DFT results

crystal & space group & system & method & remark & result \\
\hline
CuK2Cl3 & I4/mmm, No. 139 & - & SCAN & - & hole effective mass m_h* harmonically averaged over directions 2.942 m_0 \\
Rb3SiH7 & P4/mbm & on the lattice of K3SiH7 & DFT (r2SCAN) & - & hole effective mass m_h* harmonically averaged over directions 0.840 m_0 \\
TeAsBr & C2/m & on the lattice of TeAsI & rev-vdW-DF2 & - & hole effective mass m_h* harmonically averaged over directions 0.870 m_0 \\
BeTe & F-43m & -2.4% uniaxial strain along [110] & GLLB-SC & - & hole effective mass m_h* harmonically averaged over directions 0.296 m_0 \\
C6H4ClNO2 & P-1, No. 2 & P = 1.5 GPa & r²SCAN+D3(BJ) & - & hole effective mass m_h* harmonically averaged over directions 3.576 m_0 \\
high-pressure clinoenstatite (MgSiO3) & C2/c & - & DFT (r2SCAN) & doubtful & hole effective mass m_h* harmonically averaged over directions 2.627 m_0 \\
SnZnAsP & I212121, No. 24 & under uniaxial strain of +3.6% in the [100] direction, other dimensions fixed & DFT (r2SCAN) & - & hole effective mass m_h* harmonically averaged over directions 0.102 m_0; strain-induced change in total energy 9.322 meV per atom; uniaxial stress σ (positive in tension) 3.492 GPa \\
CaBa3Se4 & P4/mmm, No. 123 & - & DFT-PBEsol & - & hole effective mass m_h* harmonically averaged over directions 0.451 m_0; Voigt–Reuss–Hill shear modulus 24.02 GPa; modulus of elasticity (Hill average) 60.51 GPa; elastic constant C11 71.77 GPa; elastic constant C12 39.23 GPa \\
Al2GaYN4 & C2/m, No. 12 & - & DFT-PBEsol & - & hole effective mass m_h* harmonically averaged over directions 0.445 m_0 \\
Ba2SBr2 & R-3m, No. 166 & - & BEEF-vdW & - & hole effective mass m_h* harmonically averaged over directions 1.795 m_0; Voigt–Reuss–Hill shear modulus 7.21 GPa; modulus of elasticity (Hill average) 18.63 GPa; elastic constant C11 36.94 GPa; elastic constant C12 12.19 GPa \\
GdCsTe2 & P63/mmc, No. 194 & - & PBEsol+SOC & - & hole effective mass m_h* harmonically averaged over directions 0.321 m_0; largest on-site spin moment 6.722 Bohr magnetons; maximum on-site orbital magnetic moment (absolute value) 0.079 Bohr magnetons \\
Cu7InO4 & C2/m, No. 12 & - & AM05 & - & hole effective mass m_h* harmonically averaged over directions 1.401 m_0 \\
Zn2Sc2O5 & P-3m1, No. 164 & - & DFT (LDA) & - & hole effective mass m_h* harmonically averaged over directions 1.232 m_0 \\
Zr3HfSe12 & Cm, No. 8 & - & r²SCAN+D3(BJ) & - & hole effective mass m_h* harmonically averaged over directions 0.561 m_0 \\
Zn4S2SeTe & I-42m, No. 121 & - & DFT (r2SCAN) & - & hole effective mass m_h* harmonically averaged over directions 0.320 m_0 \\
KAlTe2 & P42/m & +3% biaxial strain in the (001) plane, other dimensions held & mBJ & - & hole effective mass m_h* harmonically averaged over directions 1.287 m_0 \\
Cd2AuAg3O8 & P-1, No. 2 & -1.2% (010) biaxial strain & DFT-PBEsol & doubtful & hole effective mass m_h* harmonically averaged over directions 2.858 m_0 \\
PdCs2H6 & Fm-3m, No. 225 & - & DFT-PBEsol & doubtful & hole effective mass m_h* harmonically averaged over directions 1.780 m_0 \\
Al3In3P4As2 & P3m1, No. 156 & +1% (0001) biaxial strain & PBEsol+D3 & - & hole effective mass m_h* harmonically averaged over directions 0.218 m_0 \\
Cu2ZnSiS2Se2 & Fmm2 & at 12 GPa & DFT (LDA) & - & hole effective mass m_h* harmonically averaged over directions 0.411 m_0 \\
Cr2HgO4 & I41/amd, No. 141 & - & DFT-PBEsol & doubtful: the gap is so narrow that the bands may be inverted & hole effective mass m_h* harmonically averaged over directions 2.659 m_0 \\
InPS2Se2 & P1 & - & TASK & doubtful & hole effective mass m_h* harmonically averaged over directions 0.812 m_0 \\
Mg2GeS4 & Fd-3m & - & DFT (r2SCAN) & doubtful & hole effective mass m_h* harmonically averaged over directions 0.410 m_0 \\
LuSiNO2 & Imma & - & DFT (r2SCAN) & - & hole effective mass m_h* harmonically averaged over directions 0.597 m_0; median of the optical transition energies 9.670 eV \\
SrBa4O5 & C2/m & - & DFT-PBEsol & doubtful & hole effective mass m_h* harmonically averaged over directions 1.429 m_0 \\
rhombohedral FeBiO3 & R3c, No. 161 & +1.8% [0001]/[11-20] shear strain & r²SCAN+rVV10 & doubtful & hole effective mass m_h* harmonically averaged over directions 1.453 m_0 \\
TeI4 & I41/amd & - & DFT (LDA) & doubtful & hole effective mass m_h* harmonically averaged over directions 1.866 m_0 \\
Bi4PbSrO8 & Cm, No. 8 & - & DFT (r2SCAN) & doubtful & hole effective mass m_h* harmonically averaged over directions 2.356 m_0 \\
Cd2GeO4 & I4/mmm & - & vdW-DF-C09 & doubtful & hole effective mass m_h* harmonically averaged over directions 2.672 m_0 \\
SiH4 & C2/c, No. 15 & P = 2 GPa & r²SCAN-L & - & hole effective mass m_h* harmonically averaged over directions 1.093 m_0 \\
Mg2Hg2S3Te & Cm, No. 8 & - & TM & doubtful & hole effective mass m_h* harmonically averaged over directions 0.252 m_0 \\
TlMnF3 & Pm-3m & +2% uniaxial strain along [001] & DFT-PBEsol & doubtful & hole effective mass m_h* harmonically averaged over directions 2.811 m_0 \\